Compound & Case & Theory & Remark & Result \\
\hline
gaseous SiHF2 & name: difluorosilyl radical & ωB97M-V//ωB97X-D3(BJ) & - & Si 3p component of the MO emptied upon vertical ionization 46 %; Si 3s component of the MO emptied upon vertical ionization 23 %; F 2p component of the MO emptied upon vertical ionization 14 %; H 1s component of the MO emptied upon vertical ionization 11 %; share of the vertical-ionization hole orbital not accounted for by the isolated atoms' occupied shells 6 %; RMS radius of the orbital vacated by vertical ionization 1.5 Å \\
loss of one Cl atom from adsorbed SiH$_3$Cl to the Co/Si-terminated CoSi$_2$(110) surface, leaving SiH$_3$* and Cl* & - & r2SCAN+rVV10//rev-vdW-DF2 & not checked against measurements & energy change of the surface reaction, each species adsorbed on its own -1.18 eV \\
Ga⁻ formation via the gas-phase ion-pair process Ga(OH$_2$) + e → Ga⁻ + H$_2$O⁺ + e & - & CCSD(T)//ωB97X-D3(BJ) & not checked against measurements; an atom's spin-orbit lowering may be too small & thermochemical onset at 0 K 12.45 eV \\
surface step NH$_2$* + O* ⟶ NH* + OH* on RuSi(110) with the CsCl structure and mixed Ru/Si termination & - & rev-vdW-DF2 & - & N-H bond length in the transition state (breaking bond) 1.35 Å; r(H···O) of the newly forming bond in the transition structure 1.18 Å; modulus of the imaginary harmonic frequency of the transition structure on a rigid slab 1018 cm^-1; net atomic Bader charges summed over the adsorbate in the transition state -1.93 e; zero-point vibrational energy correction to the forward reaction barrier -0.14 eV \\
gas-phase reaction WO2I2 → WO2I + I & - & a collision-limit estimate on ωB97M(2)//PBE0-D3(BJ) with Lindemann falloff & not checked against measurements & log10 of the upper limit to the rate constant in s⁻¹ at 300 °C in 100 Pa of N$_2$ -13.4 \\
amorphous In-Zn oxide (In:Zn = 1:1) & In atom (neighbours O at 2.07, 2.16, 2.20, 2.24, 2.24 and 2.49 Å; nearest metal Zn at 2.89 Å; 3.56 Å from the defect) at interstitial H (charge 0; as H on metal; nearest metals Zn at 1.8 Å, Zn at 1.8 Å, In at 3.6 Å, In at 3.6 Å and Zn at 3.6 Å) & r2SCAN & a learned potential made the glass; this method's Ga and In couplings were 30 to 70% too small in two measured radicals; the isotropic part lacks core polarization; this form is never the stable one in HSE06 & isotropic ¹¹⁵In HFCC -24.2 MHz; ¹¹⁵In A-tensor principal value (smallest by absolute value) -23.9 MHz; principal hyperfine parameter A$_{ii}$ of ¹¹⁵In (second largest in magnitude) -24.1 MHz; largest-magnitude principal value of the ¹¹⁵In hyperfine tensor -24.6 MHz \\
reaction Ru(Cp)* + O* → Ru(cyclo[CCHCHCHCH])* + OH* on Ru(0001) & - & RPBE//rev-vdW-DF2 & - & activation barrier with respect to the separately adsorbed reactants 2.13 eV \\
amorphous InGaZnO$_4$ & O atom (bonded to 1 In and 2 Ga; 3.14 Å from the defect) at an O vacancy (charge +2; the missing O was bonded to 3 In and 1 Ga; nearest metals Ga at 2.1 Å, In at 2.3 Å, In at 2.4 Å, In at 2.5 Å and Zn at 3.1 Å) & HSE06 on r2SCAN geometries & such values missed their lab check; a learned potential made the glass; includes a lasting rearrangement of the glass & ¹⁷O quadrupolar coupling constant C_Q 5.21 MHz \\